VMoCl6 in R-3 was studied in r2SCAN+U, where its cell volume per atom equals 22 Å^3/atom.
Within r²SCAN, BaSi3 in I4/mmm (no spin) is found to have a cell volume per atom of 22 Å^3/atom.
Gd$_{2}$MgO$_{6}$Si in P2$_{1}$/c was studied in GGA-PBE, where its maximum on-site magnetic moment equals 6.80 μ_B, its J$_{s}$ equals 0.00 T and its energy advantage of parallel spin alignment over the best alternative arrangement equals -3 meV per magnetic atom.
Within HSE, Y2CuTe3Cl in P3m1 is found to have a computed band-gap energy of 1.1 eV.